DFT results

Ge4TeSe3 (R3m) by r²SCAN (remark: doubtful: it relaxed to a cell whose proportions differ from the given one's by over 8%) → atomic volume 25.1 Å^3/atom
Ni2AsI (P-6m2), (11-20) slab, 7.5 Å thick film by PBEsol → work function Φ 4.69 eV